harmonic transition-state theory on RPBE//rev-vdW-DF2 run on surface decomposition of CH3CH2CH2CH3* to CH3CH2CH2CH2* + H* on the Si termination of Mo3Si(110) (remark: the barrier may be too low, as DFT didn't follow the whole path) finished: base-10 logarithm of the per-site reverse rate constant in s⁻¹ at 300 °C and unit coverages = 5.2, log10 of the reaction probability per incident gas molecule at 300 °C = -17.4
r²SCAN+rVV10//rev-vdW-DF2 run on H-transfer step from adsorbed CH3C(CH)CH3 to the Cu(111) surface, CH3C(CH)CH3* → CH3C(CH)CH2* + H* (remark: the same calculation in rev-vdW-DF2 missed its lab check) finished: Ea from the adsorbed reactant = 1.01 eV
r²SCAN+rVV10 run on vacuum-separated ZrO2 (011) slab containing 8 cation layers and constructed from the monoclinic structure (space group P21/c), with 3 × (O added as a peroxide) on each face per 38 Å² cell (remark: not checked against measurements) finished: surface stress fxx (x along the 5.13 Å cell edge, tensile > 0) = -1.67 N/m, transverse surface stress (90° to the 5.13 Å cell axis, tensile > 0) = 1.52 N/m, magnitude of the shear component of the surface stress along the 5.13 Å axis = 0.31 N/m
DD-RSH-CAM run on zinc-blende AlP [F-43m], Ta on Al's site finished: closest tantalum–phosphorus distance, charge state +2 = 2.41 Å, off-centre displacement of the Ta atom at charge +2 = 0.07 Å, closest tantalum–phosphorus distance, charge state +1 = 2.41 Å, off-centre displacement of the Ta atom at charge +1 = 0.07 Å, closest tantalum–phosphorus distance, charge state 0 = 2.43 Å, off-centre displacement of the Ta atom at charge 0 = 0.01 Å
optB88-vdW//rev-vdW-DF2 run on Cl-transfer step from adsorbed SiCl2(CH3)2 to the Ru(0001) surface, SiCl2(CH3)2* → SiCl(CH3)2* + Cl* (remark: not checked against measurements) finished: surface reaction energy ΔE, each adsorbate in its own cell = -1.59 eV
r2SCAN meta-GGA run on Re2Al [I4/mmm], off-center O_Re finished: Ω_rel (supercell size: 216 sites) = -0.5 Å3, minimum interatomic distance between the defect atom and Al = 2.01 Å, Δr(O), displacement of the defect atom from the site centre = 1.35 Å, Bader net charge of the oxygen atom forming the defect = -1.70 e
r2SCAN meta-GGA run on amorphous-phase InGaZnO4, O atom (bonded to 2 In, 1 Ga and 1 Zn; 3.33 Å from the defect) at an O vacancy holding two H (charge 0; as two H on metals; the missing O was bonded to 1 In, 1 Ga and 1 Zn; nearest metals Ga at 1.9 Å, Zn at 2.3 Å, In at 2.5 Å, Ga at 2.8 Å and Ga at 3.1 Å) (remark: such values missed their lab check; a learned potential made the glass; includes a lasting rearrangement of the glass) finished: oxygen-17 quadrupolar coupling C_Q = 0.69 MHz, asymmetry parameter η of the electric field gradient tensor = 0.38
ωB97M-V//ωB97X-D3(BJ) run on gas-phase dissociation SiMe3(nBu)⁺ → SiMe3 + nBu⁺ (rearranged) (remark: not checked against measurements) finished: dissociation energy (T = 0 K) = 2.11 eV
optB88-vdW//rev-vdW-DF2 run on cyclo[C(CH2CH3)(SiH3)CHCHCHCH] adsorbed on Ni-terminated δ-Ni2Si(100) (axes b < a < c) (remark: the same calculation in rev-vdW-DF2 missed its lab check on binding energies) finished: harmonic Gibbs free energy of adsorption at 10 Pa and 200 °C = -1.36 eV, harmonic Gibbs free energy of adsorption at 10 Pa and 300 °C = -1.03 eV, harmonic Gibbs free energy of adsorption at 10 Pa and 400 °C = -0.72 eV
PBE0-D3(BJ) run on gas-phase reaction GeF4 + H2O → GeF3(OH) + HF finished: magnitude of the imaginary frequency at the transition state = 782 cm-1, d(O-H) of the breaking bond in the transition state = 1.174 Å, d(Ge-F) of the breaking bond in the transition state = 1.990 Å, length of the incipient F-H bond at the first-order saddle point = 1.183 Å, length of the incipient Ge-O bond at the first-order saddle point = 1.867 Å
HSE06 on r²SCAN geometries run on amorphous indium gallium oxide with an atomic In:Ga ratio of 3:1, O atom (neighbours Ga at 1.86 Å (which has 4 O), In at 2.07 Å (5 O), In at 2.08 Å (5 O); 3.33 Å from the defect) at an O vacancy holding one H (charge +1; as H on metal; the missing O was bonded to 3 In and 1 Ga; nearest metals In at 2.1 Å, In at 2.4 Å, In at 2.5 Å, Ga at 3.2 Å and Ga at 3.4 Å) (remark: such values missed their lab check; a learned potential made the glass; includes a lasting rearrangement of the glass) finished: oxygen-17 quadrupolar coupling C_Q = 3.92 MHz, asymmetry parameter η of the electric field gradient tensor = 0.51
r²SCAN+rVV10 run on initially bare Al(111), after adsorbing 10.9 F per nm², reaction HF(g) → F(surface) + 1/2 H2(g), 0.83 nm² cell (remark: this method missed its lab check; a rebuilt layer, which a real surface needn't reach) finished: mean energy of reaction for building up this coverage from zero = -1.84 eV
rev-vdW-DF2//r²SCAN+rVV10 run on otherwise H-covered Al0.25Ga0.75N(0001), reaction NH3(g) + CH3* → NH2* + CH4(g) (exchange with a surface group; the molecule's H atom bonds to the surface group's C atom, and the rest of the molecule stays on the surface) at a surface Ga atom, H on three top atoms in four, a neighbouring Ga bears H, 1.04 nm² cell (remark: not checked against measurements; one random arrangement of the alloy) finished: energy of adsorption before reaction, with negative values for bound states = -1.84 eV, energy of reaction between isolated reactants and isolated products = -0.73 eV, reaction energy excluding product desorption (separated reactants to adsorbed products) = -0.54 eV
r²SCAN-D4/SMD//B3LYP-D4 run on reaction in water of the H2F3⁻ anion with the silicon nitride model compound Si(NH2)2(OH)-NHSiH3 to break the Si–N bond, 3 further explicit waters, etchant at 1 mol/L, associative path (remark: this method missed its lab check; probably overstates the barrier, as another protonated group would leave first; ωB97M-V's Si-N barriers are far below those from measured etch rates) finished: ΔG‡ at 25 °C (maximum rise in G from the reactants or any prior minimum) = 42.6 kJ/mol, common logarithm of the transition-state theory (TST) rate per bond per second in 1 molar etchant at 25 °C = 5.3
HISS run on oxygen vacancy near the a-Al2O3/a-InGa3Zn2O8 interface, 0.7 Å into the amorphous Al2O3 from interface 1 (remark: one site in one model; shallow levels aren't counted; a lower structure may be missing) finished: stable defect charge from VBM to CBM of amorphous InGa3Zn2O8 = 2 e
rev-vdW-DF2//r²SCAN+rVV10 run on bare W(110), inhibitor layer of butanoic acid (bound by nPrCOOH → C4H7O* + O* + ½ H2), 1.48 nm² cell (remark: r2SCAN+rVV10 missed its lab check on layers' densities and losses; the first product reacted further) finished: ΔE_rxn per added molecule, 0 → 0.7 nm⁻² = -3.80 eV, ΔE_rxn per added molecule, 0.7 → 1.3 nm⁻² = -4.00 eV, ΔE_rxn per added molecule, 1.3 → 2 nm⁻² = -3.97 eV, ΔE_rxn per added molecule, 2 → 2.7 nm⁻² = -3.55 eV, ΔE_rxn per added molecule, 2.7 → 3.4 nm⁻² = -2.55 eV, ΔE_rxn per added molecule, 3.4 → 4 nm⁻² = -2.52 eV